crystal & space group & theory & result & measured \\
\hline
tetragonal Li2SrCu2N2 & I4_1/amd & r²SCAN & ρ_calc 4.53 g/cc; ΔE vs. competing phases 2 meV atom⁻¹; E_coh 3.63 eV per atom & - \\
tetragonal TmIr2PtB & P4/mmm & GGA-PBE & ρ_calc 16.65 g/cc; D(EF) 0.07 per eV per atom & - \\
Tl3TiF6 & Immm & r2SCAN+U & ρ_calc 6.57 g/cc; ΔE vs. competing phases 51 meV atom⁻¹ & - \\
orthorhombic Nb(BF4)F4 & Imm2 & r²SCAN & ρ_calc 3.05 g/cc; ΔE vs. competing phases 35 meV atom⁻¹; E_coh 5.13 eV per atom & - \\
monoclinic Cs2Ag2La2BrCl9 & C2 & r2SCAN+rVV10 & ρ_calc 4.26 g/cc; E_coh 3.99 eV per atom & - \\
triclinic LiMoS2 & P-1 & r²SCAN & ρ_calc 4.50 g/cc; ΔE vs. competing phases 12 meV atom⁻¹; E_coh 4.42 eV per atom & - \\
ZnFe2O4 & R3m & r2SCAN+U & ρ_calc 5.34 g/cc; ΔE vs. competing phases 18 meV atom⁻¹ & ZnFe2O4 (spinel, Fd-3m): density 5.29 g/cm³ \\
K2NiP2 & Cmcm & GGA-PBE & ρ_calc 2.63 g/cc; ΔE vs. competing phases -33 meV atom⁻¹; E_coh 3.18 eV per atom & - \\